Simulation summary

Within rev-vdW-DF2, the reaction PhEt* → cyclo[C(CHCH3)CHCHCHCHCH]* + H* on Mo(111) (PhEt: ethylbenzene) (remark: this method missed its lab check) is found to have an intrinsic activation energy of the surface step, from the adsorbed reactant of 0.26 eV and a transition-state level on the energy profile, with the gas-phase reactant as zero of -1.78 eV.
a-InGaZnO (In:Ga:Zn = 5:1:3) with one O atom replaced by N (O site, originally CN = 4 with r(Zn–O) = 1.90, 2.10 Å and r(In–O) = 2.11, 2.15 Å) was studied in DD-PBE0 (remark: a learned potential made the glass; not checked against measurements, and a related check on crystals missed; a single hole may be bound too weakly; one site in one model), where its trap depth Ec − Et (+/0) equals 0.85 eV, its trap depth Ec − Et (0/-) equals 0.96 eV, its trap level Et − Ev (+/0) equals 2.03 eV and its trap level Et − Ev (0/-) equals 1.92 eV.
Within DD-PBE0 on HSE06 geometries, As_Si in beta-Si3N4 (space group #176) (charge -2, spin 1/2, about C1 symmetry, nucleus: Si with 4 N at 1.64 to 1.78 Å, 3.54 Å from the atom with the most spin) (remark: this charge is never the stable one; the isotropic part lacks core polarization) is found to have a ²⁹Si isotropic hyperfine coupling constant of 3.90 MHz and a ²⁹Si anisotropic hyperfine parameter b (with A∥ = a + 2b) of -1.82 MHz.
An O atom (bonded to 1 In, 1 Ga and 1 Zn; 3.21 Å from the defect) at an O vacancy holding one H (charge +1; as H on metal; the missing O was bonded to 2 Ga and 1 Zn; nearest metals Ga at 1.8 Å, Zn at 1.8 Å, Ga at 2.9 Å, Zn at 3.8 Å and Ga at 3.9 Å) in am-InGaZnO4 was studied in LAK on r2SCAN geometries (remark: such values missed their lab check; a learned potential made the glass), where its ¹⁷O quadrupolar coupling constant C_Q equals 4.56 MHz.
Within RPBE on rescaled rev-vdW-DF2 geometries, Br substituting for one Al atom at a depth of 2.1 Å in Al/Co-terminated CoAl(110) (remark: the same calculation in rev-vdW-DF2 missed its lab check on pure metals) is found to have a substitution energy ΔE_sub (Br source: HBr gas minus 0.5 H2, Al sink: solid Al) of 5.20 eV and an E_segr from a like site at 4.1 Å depth to this site (negative if exothermic) of -0.72 eV.
Within r2SCAN+rVV10, the reaction O-H* + MoCl5 → O-MoCl4* + HCl at a full inhibitor layer of butylphosphonic acid (bound by BuPO3H2 + OH* → PC4H10O3* + H2O; 3.4 per nm²), less one molecule per cell, on OH-terminated amorphous TiO2 (4.1 OH nm⁻²) (A = 1.46 nm² per cell) (remark: not checked against measurements; from a constrained structure, not a true saddle; one patch of a glass that a learned potential made; the reference layer relaxed to a lower form) is found to have an energy of the transition state with respect to the separated reactants of 0.54 eV, an energy barrier with respect to the adsorbed state of 1.76 eV and a change in transition-state energy on inhibition, inhibited minus uninhibited, most favourable site on each surface of 1.52 eV.
Within RPBE on r2SCAN geometries, Pd substituting for Ti in amorphous Ti42C17N41 (site-averaged) (remark: not checked against measurements; a learned potential made the glass; some hops differ from the host atom's; sites were chosen for an easy hop of the host's atom) is found to have a binding energy to a neighboring Ti vacancy (positive = attractive) of 0.04 eV.
the bcc W(110)/B (7 atoms/nm²)/bcc W(110) interface (stack given from the bottom upwards, close-packed rows aligned) was studied in PBEsol (remark: the same calculation in r2SCAN missed its lab check; an idealized interface; the parted faces rebuild), where its work of separation at the weakest cut equals 6.37 J m-2.
gaseous Ti(MeCp)Cl2 (name: dichloro(methylcyclopentadienyl)titanium) was studied in ωB97M-V//ωB97X-D3(BJ) (remark: not checked against measurements), where its adiabatic ionization energy equals 7.75 eV.
The H_i–v_O pair in periclase (MgO) (charge +1, Oh symmetry, atom: the defect's H, with 6 Mg as neighbours) was studied in r2SCAN (remark: the H fills the vacancy), where its Einstein frequency along the stiffest axis (all other atoms fixed) equals 991 cm⁻¹, its Einstein wavenumber along the intermediate principal axis (all other atoms fixed) equals 988 cm⁻¹ and its Einstein-oscillator wavenumber ν̃_E for one atom vibrating along its axis of smallest force constant in an otherwise rigid lattice equals 982 cm⁻¹.
The reaction Si-O + NH3 → Si-NH2 + H-O of one molecule with one Si-O bond in organosilicate glass (SiCOH) with CH2 as a quarter of its bridges (modelled as Si32C16O48H32) (mean over 3 typical bonds) was studied in PBE0-D3(BJ) on r2SCAN+rVV10 geometries (remark: the same calculation in r2SCAN+rVV10 missed its lab check on reaction energies; the glass is a bond-switching model), where its ΔrE relative to the infinitely separated molecule and glass, negative if exoergic equals 1.27 eV.
Within r2SCAN+rVV10, an unsupported (010) nanosheet comprising 2 cationic layers of orthorhombic Pca21-HfO2 (polar axis [001], H2O-covered surfaces (2 H2O/26 Å² each)) (remark: not checked against measurements) is found to have a relative polar displacement (film center/bulk, along P_bulk) of 98 %, an in-plane polar displacement of cations relative to anions at the film centre (magnitude) of 0.282 Å and an abs. OOP polar displacement, cations vs. anions, film center of 0.000 Å.
Within HSE06, an O vacancy near the interface of amorphous Al2O3 on amorphous In3GaZn2O8 (4.2 Å into the amorphous Al2O3 from interface 2, at a site bonded to 3 Al) (remark: one site in one model) is found to have a net spin magnetic moment in charge state +1 of 1 μ_B, a d_min(Al–Al) across the vacancy, q = +1 of 2.95 Å and a maximum on-site spin moment from Hirshfeld partitioning, on Al, charge state +1 of 0.47 μ_B.
Ru on Si's site in zinc-blende GeSi (space group F-43m) was studied in DD-RSH-CAM (remark: a further charge may be stable; a charge may not be stable), where its most positive stable charge state equals 0.00 e and its lowest thermodynamically stable charge state equals -1 e.
Within LDA, Bi-doped tetragonal (P42/nmc) Hf0.5Zr0.5O2 with Bi on 12.5% of cation sites and compensating vacancies on 3.12% of O sites (zero external stress, random alloy modelled by one Hf14Zr14Bi4O62 SQS) (remark: the same calculation in r2SCAN+rVV10 missed its lab check; the tetragonal cell is distorted, and is tetragonal only on average) is found to have a mean static k value at fixed strain of 37.7, a minimum principal value of the static relative permittivity tensor at fixed strain of 24.4, a middle principal static relative permittivity at fixed strain of 38.9 and a highest principal component of the static clamped-strain permittivity of 49.9.
The etch step (*NH)2(*O)SiF + HF(g) + HF(g) → (*NH)(*O)SiF2···*NH2 + HF(g) (HF adding across the Si-N back bond, with a second HF as the proton's relay; NH in place of two of the site's O neighbours) on α-cristobalite SiO2(101) with 4.9 single silanols per nm² (1.63 nm² cell) was studied in r2SCAN+rVV10 (remark: this method missed its lab check on barriers; a higher saddle may lie on the way; the saddle covers only a later part of the step), where its reaction barrier with respect to the adsorbed reactant equals 0.41 eV and its ETS − E_separated reactants equals -0.73 eV.
The reaction Si-O + NH3 → Si-NH2 + H-O of one molecule with one Si-O bond in amorphous phosphosilicate with a 1:8 phosphorus-to-silicon atom ratio (represented by Si32P4O74) (at one 1.63 Å bond picked for a low transition state and for a low product, with the attacked Si bonded to 4 O, and the leaving O to 1 P and 1 Si at an angle of 155° to the bond) was studied in PBE0-D3(BJ) on r2SCAN+rVV10 geometries (remark: the glass is a bond-switching model), where its calculated band gap at Γ of the host cell before the molecule is added equals 7.85 eV, its calculated supercell band gap at Γ with the unreacted molecule nearby equals 7.75 eV and its calculated Γ-point band gap of the product supercell equals 6.25 eV.
Within transition-state theory on CCSD(T)//PBE0-D3(BJ), the gas-phase reaction Ti(NMe2)4 + HF → TiF(NMe2)3 + HNMe2 (remark: not checked against measurements; the reactants first form a complex; the barrier from the reactants' complex may be much higher) is found to have a base-10 logarithm of the per-molecule reaction rate in s⁻¹ at 200 °C and p(co-reactant) = 100 Pa of 6.2, a base-10 logarithm of the per-molecule reaction rate in s⁻¹ at 300 °C and p(co-reactant) = 100 Pa of 5.6 and a base-10 logarithm of the per-molecule reaction rate in s⁻¹ at 400 °C and p(co-reactant) = 100 Pa of 5.1.
Within ωB97M-V//ωB97X-D3(BJ), the gas-phase dissociation HfCpMe3⁻ → HfCpMe2 + CH3⁻ (remark: not checked against measurements; the ion is at best metastable) is found to have a dissociation energy (T = 0 K) of 3.07 eV.
Within DD-RSH-CAM, Hf_Si in N2 O1 Si2 (space group #36) is found to have a ZPL of the conduction-band-to-defect transition (initial charge state +1) of 7.19 eV, a lattice relaxation energy for electron capture by the +1 charge state of 1.31 eV, a mean phonon energy Eph for capture of an electron by the +1 charge state of 94 meV, a S (Huang–Rhys, lower bound) for e⁻ capture at q = +1 of 13.9, a classical barrier for nonradiative electron capture in the +1 charge state of 6.60 eV and an emission peak energy for radiative electron capture in charge state +1 of 5.88 eV.
The etch step (*Si)GeH2F + HCl(g) → *SiH + GeH2ClF(g) (HCl breaking the last Ge-Si back bond) on Si(111) surface with each topmost Si atom bonded to one H atom (simulation cell of 1.15 nm²) was studied in r2SCAN+rVV10 (remark: not checked against measurements), where its adsorption energy E_ads before reaction (negative = exothermic) equals -0.32 eV, its E(separated products) − E(separated reactants) equals -0.28 eV, its reaction energy from separated reactants to adsorbed products equals -0.46 eV and its desorption energy of the gas-phase product equals 0.18 eV.
Within HSE06, Br_O in monoclinic Ga2O3 (minimum-energy configuration at every charge state) (remark: not checked against measurements) is found to have a relaxation volume in charge state +1 with the Fermi level at the valence band maximum of 13.3 Å3, a relaxation volume ΔV_rel of the +1 charge state, Fermi energy at the conduction band edge of 20.8 Å3, a rate of change of the formation energy with equibiaxial tensile strain in (001), charge +1, Fermi level at the top of the valence band of -146 meV/% and a dE^f/dε under [100] uniaxial tension, charge state +1, EF = EV of -20 meV/%.
Within LDA, a 5-layer stack of WSe2 in AbA BaB CbC BcB CbC stacking (anion positions in capital letters, lowest atomic plane first) (remark: not checked against measurements) is found to have a valence band maximum with respect to the top-surface vacuum level of -5.040 eV and a conduction-band minimum (CBM) measured from the upper-surface vacuum level of -4.103 eV.
Within PBEsol on HSE06 geometries, a Si dangling bond (backed by three Si) (charge +1; 1.0 Å into the Si from the interface; nearest its centre are Si at 0.0 Å, Si at 2.3 Å and Si at 2.3 Å) in a stack of HfSiO4 on Si(001) (remark: atoms' shifts narrowly missed their lab check; one small model of the interface) is found to have a defect-induced initial-state Si 2p binding-energy shift averaged over 2 atoms 3.6 Å from the defect center of 0.30 eV, a defect-induced initial-state ΔEB(Si 2p) for one atom at a distance of 3.7 Å from the defect center of 0.28 eV, a defect-induced initial-state ΔEB(Si 2p) for one atom at a distance of 3.9 Å from the defect center of 0.27 eV, a defect-induced initial-state Si 2p binding-energy shift averaged over 2 atoms 4.0 Å from the defect center of 0.26 eV, a defect-induced initial-state ΔEB(Si 2p) for one atom at a distance of 4.1 Å from the defect center of 0.35 eV and a defect-induced initial-state ΔEB(O 1s) for one atom at a distance of 4.1 Å from the defect center of 0.33 eV.
Within HSE06, CH on P's site in free-standing monolayer phosphorene (remark: such sites, shapes and spins missed their lab check) is found to have a total magnetic moment (spin only) in charge state 0 of 0.0 μ_B.
Within PBEsol, wurtzite GaN doped with 8.33% B on the cation sites ((0001) epitaxial film, biaxial strain of +2%, alloy modelled by one Ga44B4N48 SQS, spatially uniform P reversal passing through hexagonal BN-like layers) is found to have a Psp (half the switching charge along c) of 130.7 μC/cm2.
SiHCl3 on the silicon-terminated PtSi(011) surface, Miller index referred to axes b < a < c was studied in r2SCAN+rVV10//rev-vdW-DF2 (remark: the same calculation in rev-vdW-DF2 missed its lab check), where its adsorption energy E_ads (negative = bound) equals -0.42 eV and its ΔEf (vs. HCl(g), SiH4(g), H2(g)) equals -2.96 eV.
the elementary step AlH3Cl* → AlH3* + Cl* at the Al/Ni-terminated (110) surface of NiAl was studied in RPBE//rev-vdW-DF2 (remark: this method puts whole depositions too far uphill), where its reaction energy with each species adsorbed separately equals 0.79 eV.
the reaction Ru(acac)2(CO)2(g) + 2 SiH4(g) → Ru(s) + 2 SiH3OC(CH3)(CHC(CH3)(O))(g) + 1/2 C2H4(g) + CO2(g) (acac: acetylacetonate) was studied in CCSD(T) with measured sublimation enthalpies, where its reaction enthalpy ΔH at T = 298 K equals -0.92 eV.
Within r2SCAN+rVV10 with HSE06 band edges, Cr_Mo in 2H-MoSe2 (remark: a lower state may be missing; this method missed its lab check on levels) is found to have a zero-phonon line for hole capture in charge state -1 of 0.94 eV.
The 10 non-hydroxyl O atoms (those within 4 Å of the defect) at interstitial H (charge +1; as a hydroxyl; nearest metals Ga at 2.4 Å, In at 2.6 Å, In at 2.9 Å, Zn at 3.0 Å and Ga at 3.1 Å) in a-InGaZnO (In:Ga:Zn = 2:3:1) was studied in r2SCAN (remark: not checked against measurements; a learned potential made the glass; includes a lasting rearrangement of the glass; without the cell's charged background, about 0.2 eV higher per unit of positive charge), where its average initial-state O 1s core-level binding energy shift relative to the same atoms in the defect-free structure equals 0.00 eV.
F⁻ formation from gaseous SiF2ClI by electron-induced ion-pair dissociation, leaving SiFClI⁺ was studied in B2GP-PLYP-D3(BJ)//ωB97X-D3(BJ) (remark: not checked against measurements), where its 0 K thermochemical threshold energy equals 10.95 eV.